First-principles data

Within ωB97M-V//PBE0-D3(BJ), the gas-phase reaction SiMe3(OEt) → SiMe2(OEt) + Me is found to have a bond dissociation energy at 298 K (as an enthalpy) of 399.2 kJ mol⁻¹, a reaction free energy at 298 K and 1 bar of 348 kJ mol⁻¹, a reaction free energy at 500 K and 1 bar of 313 kJ mol⁻¹ and a reaction free energy at 700 K and 1 bar of 279 kJ mol⁻¹.

the gas-phase reaction AlCl3(OH2) → AlCl3 + H2O was studied in CCSD(T)//PBE0-D3(BJ), where its bond dissociation energy at 298 K (as an enthalpy) equals 108.4 kJ mol⁻¹.

Within PBE0-D3(BJ), the gas-phase reaction InCl(NH2)2 → InCl(NH2) + NH2 (remark: not checked against measurements) is found to have a bond dissociation energy at 298 K (as an enthalpy) of 281.7 kJ mol⁻¹ and an entropy change of the reaction at 298 K and 1 bar of 164 J/(mol K).

Within PBE0-D3(BJ), the gas-phase reaction BMe2Ph → BMe2 + Ph (remark: not checked against measurements) is found to have a bond dissociation energy at 298 K (as an enthalpy) of 471.3 kJ mol⁻¹ and an entropy change of the reaction at 298 K and 1 bar of 187 J/(mol K).

Within CCSD(T)//PBE0-D3(BJ), the gas-phase reaction LaCp3(NH3) → LaCp3 + NH3 (remark: not checked against measurements) is found to have a bond dissociation energy at 298 K (as an enthalpy) of 77.8 kJ mol⁻¹.

the gas-phase reaction Ru(EtCp)2 → Ru(EtCp) + EtCp was studied in ωB97M-V//PBE0-D3(BJ) (remark: not checked against measurements; unsure, as CCSD(T) disagrees), where its bond dissociation energy at 298 K (as an enthalpy) equals 577.3 kJ mol⁻¹, its reaction free energy at 298 K and 1 bar equals 506 kJ mol⁻¹, its reaction free energy at 500 K and 1 bar equals 456 kJ mol⁻¹ and its reaction free energy at 700 K and 1 bar equals 407 kJ mol⁻¹.

the gas-phase reaction SbMe2(SMe) → SbMe2 + SMe was studied in PBE0-D3(BJ) (remark: not checked against measurements), where its bond dissociation energy at 298 K (as an enthalpy) equals 246.4 kJ mol⁻¹ and its entropy change of the reaction at 298 K and 1 bar equals 152 J/(mol K).

Within ωB97M-V//PBE0-D3(BJ), the gas-phase reaction Ti(NMe2)4(CO) → Ti(NMe2)4 + CO (remark: not checked against measurements; a ligand is only loosely held) is found to have a bond dissociation energy at 298 K (as an enthalpy) of 9.0 kJ mol⁻¹, a reaction free energy at 298 K and 1 bar of -29 kJ mol⁻¹, a reaction free energy at 500 K and 1 bar of -56 kJ mol⁻¹ and a reaction free energy at 700 K and 1 bar of -83 kJ mol⁻¹.

Within ωB97M-V//PBE0-D3(BJ), the gas-phase reaction Cu(nacnac)(CO) → Cu(nacnac) + CO (nacnac: N,N'-dimethyl-2,4-pentanediiminato) (remark: this method missed its lab check) is found to have a bond dissociation energy at 298 K (as an enthalpy) of 117.8 kJ mol⁻¹, a reaction free energy at 298 K and 1 bar of 73 kJ mol⁻¹, a reaction free energy at 500 K and 1 bar of 41 kJ mol⁻¹ and a reaction free energy at 700 K and 1 bar of 9 kJ mol⁻¹.

the gas-phase reaction Ru(chd)(CO)3 → Ru(CO)3 + chd (chd: 1,3-cyclohexadiene) was studied in ωB97M-V//PBE0-D3(BJ) (remark: not checked against measurements), where its bond dissociation energy at 298 K (as an enthalpy) equals 269.5 kJ mol⁻¹, its reaction free energy at 298 K and 1 bar equals 208 kJ mol⁻¹, its reaction free energy at 500 K and 1 bar equals 165 kJ mol⁻¹ and its reaction free energy at 700 K and 1 bar equals 122 kJ mol⁻¹.

Within ωB97M(2)//PBE0-D3(BJ), the gas-phase reaction WI → W + I (remark: a ground state's spin is unsure) is found to have a bond dissociation energy at 298 K (as an enthalpy) of 289.4 kJ mol⁻¹.

the gas-phase reaction TiI(OMe)3 → TiI(OMe)2 + OMe was studied in r2SCAN-D4//PBE0-D3(BJ) (remark: not checked against measurements), where its bond dissociation energy at 298 K (as an enthalpy) equals 396.7 kJ mol⁻¹.

Within r2SCAN-D4//PBE0-D3(BJ), the gas-phase reaction Li(OMe) → Li + OMe (remark: not checked against measurements) is found to have a bond dissociation energy at 298 K (as an enthalpy) of 347.2 kJ mol⁻¹.

the gas-phase reaction GaCl2 → GaCl + Cl was studied in ωB97M(2)//PBE0-D3(BJ) (remark: not checked against measurements), where its bond dissociation energy at 298 K (as an enthalpy) equals 193.1 kJ mol⁻¹.

the gas-phase reaction ScCl3(py) → ScCl3 + pyridine (py: pyridine) was studied in ωB97M-V//PBE0-D3(BJ) (remark: not checked against measurements), where its bond dissociation energy at 298 K (as an enthalpy) equals 165.9 kJ mol⁻¹, its reaction free energy at 298 K and 1 bar equals 124 kJ mol⁻¹, its reaction free energy at 500 K and 1 bar equals 93 kJ mol⁻¹ and its reaction free energy at 700 K and 1 bar equals 62 kJ mol⁻¹.

the gas-phase reaction ZrCp2(OMe)2 → ZrCp2(OMe) + OMe was studied in CCSD(T)//PBE0-D3(BJ) (remark: not checked against measurements), where its bond dissociation energy at 298 K (as an enthalpy) equals 395.2 kJ mol⁻¹.

Within r2SCAN-D4//PBE0-D3(BJ), the gas-phase reaction Te(OH) → Te + OH (remark: not checked against measurements; spin-orbit coupling is treated only roughly) is found to have a bond dissociation energy at 298 K (as an enthalpy) of 249.5 kJ mol⁻¹.

Within r2SCAN-D4//PBE0-D3(BJ), the gas-phase reaction GaCl3(NHMe2) → GaCl3 + HNMe2 (remark: this method missed its lab check) is found to have a bond dissociation energy at 298 K (as an enthalpy) of 156.4 kJ mol⁻¹.

Within r2SCAN-D4//PBE0-D3(BJ), the gas-phase reaction Si(CH2SiMe3)(NMe2)3 → Si(NMe2)3 + CH2SiMe3 is found to have a bond dissociation energy at 298 K (as an enthalpy) of 352.2 kJ mol⁻¹.

Within CCSD(T)//PBE0-D3(BJ), the gas-phase reaction TiF4(thf) → TiF4 + THF (thf: tetrahydrofuran) (remark: not checked against measurements) is found to have a bond dissociation energy at 298 K (as an enthalpy) of 78.9 kJ mol⁻¹.

Within CCSD(T)//PBE0-D3(BJ), the gas-phase reaction Mo(CO)5(N2) → Mo(CO)4(N2) + CO is found to have a bond dissociation energy at 298 K (as an enthalpy) of 154.4 kJ mol⁻¹.

the gas-phase reaction Mg(dmp)2 → Mg(dmp) + dmp (dmp: 3-dimethylaminopropyl) was studied in PBE0-D3(BJ) (remark: not checked against measurements), where its bond dissociation energy at 298 K (as an enthalpy) equals 303.5 kJ mol⁻¹ and its entropy change of the reaction at 298 K and 1 bar equals 222 J/(mol K).

Within PBE0-D3(BJ), the gas-phase reaction Si(NH2)4 → Si(NH2)3 + NH2 (remark: not checked against measurements) is found to have a bond dissociation energy at 298 K (as an enthalpy) of 455.4 kJ mol⁻¹ and an entropy change of the reaction at 298 K and 1 bar of 191 J/(mol K).

the gas-phase reaction Cu(nacnac)(NCMe) → Cu(nacnac) + MeCN (NCMe: acetonitrile, nacnac: N,N'-dimethyl-2,4-pentanediiminato) was studied in CCSD(T)//PBE0-D3(BJ), where its bond dissociation energy at 298 K (as an enthalpy) equals 76.1 kJ mol⁻¹.